Within HSE06, Hf on In's site next to interstitial O in bixbyite In2O3 (Ia-3) (in its lowest form at each charge) (remark: the pair may not be bound; the supercell may bias an open shell's anisotropy; not checked against measurements) is found to have a lowest principal value of the elastic dipole (positive if it expands the crystal) (charge +2, Fermi level at the valence band top) of 8.2 eV, a middle principal value of the elastic dipole (positive if it expands the crystal) (charge +2, Fermi level at the valence band top) of 9.3 eV and a highest principal value of the elastic dipole (positive if it expands the crystal) (charge +2, Fermi level at the valence band top) of 14.2 eV.

Within transition-state theory with Eckart tunneling on ωB97M-V//ωB97X-D3(BJ), the gas-phase protolysis Ta((CH3)3CN)(N(CH3)2)3 + H2O2 → Ta((CH3)3CN)(N(CH3)2)2(OOH) + HN(CH3)2 (remark: this method missed its lab check on rates; part of the path wasn't followed, so the barrier may be higher; overstated, as the saddle lies below the reactants) is found to have a log10 of the reaction probability per collision (100 °C, high-pressure limit) of -1.3, a log10 of the reaction probability per collision (200 °C, high-pressure limit) of -2.3, a log10 of the reaction probability per collision (300 °C, high-pressure limit) of -2.9 and a log10 of the reaction probability per collision (400 °C, high-pressure limit) of -3.3.

Within r2SCAN on r2SCAN+rVV10 geometries, one Kr atom in amorphous Nb2O5 (at one cell's lowest site, centred 2.88 Å from the nearest atom of the undisturbed glass, closest contact Kr to O 2.97 Å) (remark: not checked against measurements; a learned potential made the glass) is found to have a solution energy (from the free gas, negative if bound) of 0.21 eV.

a single Mg adatom on bare RuO2(110) (unreacted with the surface) was studied in RPBE (remark: the same calculation in r2SCAN+rVV10 missed its lab check; the slab's magnetism may be an artefact), where its binding energy against the free atom (positive if bound) equals 2.51 eV.

A freestanding 1.78 nm (10-10) film of tantalum heminitride (P-3m1) (20 atomic layers, symmetric Ta termination, as-cut d_12 = 0.89 Å to the subsurface Ta layer, T = 300 K, I ∥ [0001]) was studied in r2SCAN (remark: not checked against measurements; magnetic here, unlike the bulk, perhaps spuriously; functionals differ widely on its moments), where its ballistic conductance per width (Fermi level shifted by -0.2 eV) equals 14.4 G₀/nm, its ballistic conductance per width (Fermi level shifted by -0.1 eV) equals 14.5 G₀/nm, its ballistic conductance per width (Fermi level shifted by +0.1 eV) equals 13.9 G₀/nm and its ballistic conductance per width (Fermi level shifted by +0.2 eV) equals 15.0 G₀/nm.

Within r2SCAN, an O atom (bonded to 2 Ga and 1 Zn; to 1 In, 2 Ga and 1 Zn without the defect; 2.42 Å from the defect) at interstitial H (charge +1; as a hydroxyl; nearest metals Zn at 2.5 Å, Ga at 2.6 Å, In at 2.6 Å, Ga at 2.8 Å and Ga at 2.8 Å) in In-Ga-Zn oxide (amorphous, 1:4:1 metal atomic ratio) (remark: not checked against measurements; a learned potential made the glass; includes a lasting rearrangement of the glass; without the cell's charged background, about 0.2 eV higher per unit of positive charge; with the core hole its sign may differ) is found to have an initial-state O 1s binding-energy shift (relative to its element's mean in the defect-free film) of -0.30 eV and an initial-state O 1s binding-energy shift (relative to the same atom without the defect) of -0.23 eV.

Within transition-state theory on r2SCAN+rVV10, a single Si adatom on 4H-SiC(0001), with one H on each top Si atom (remark: this method missed its lab check on barriers; the adatom is metastable, as it's lower once it enters or rearranges the surface; it has partly or wholly broken a bond of the surface; the prefactor is assumed, and may be tenfold off) is found to have a rate per path of hopping in the easiest direction (25 °C) of 4.8e-09 s⁻¹, a rate per path of hopping in the easiest direction (100 °C) of 0.00011 s⁻¹, a rate per path of hopping in the easiest direction (250 °C) of 10 s⁻¹ and a rate per path of hopping in the easiest direction (400 °C) of 6200 s⁻¹.

Within r2SCAN+rVV10, the Co_6 cluster on the clean wurtzite ZnO(10-10) surface (most favorable stacked or standing-up configuration) is found to have a shortest Co-Co distance within the cluster of 2.23 Å, a shortest distance to a surface O atom of 1.90 Å, a net Bader charge on the cluster of 1.05 e, a net Hirshfeld spin moment on the cluster of 13.1 μB and an adhesion energy against the free cluster frozen in this shape (positive if bound) of 7.03 eV.